Q: What does PET-MAD, in a cluster expansion on structures that the potential relaxed and DFT didn't give for Ca3Ta2Nb4O12 [Pmm2] (pair: Nb Ta) (remark: not scaled to DFT)?
A: The antisite defect fraction xAS(1000 K) from a DFT-scaled MLFF cluster expansion is 65.6 % and the ordering energy from an MLIP-based cluster expansion, scaled to DFT is -1 meV atom⁻¹.

Q: What does PET-MAD, in a cluster expansion on structures that the potential relaxed and DFT didn't give for CdZnAs₄ [Pc] (pair: Cd Zn) (remark: not scaled to DFT)?
A: The antisite defect fraction xAS(1000 K) from a DFT-scaled MLFF cluster expansion is 49.9 % and the ordering energy from an MLIP-based cluster expansion, scaled to DFT is 0.0 meV atom⁻¹.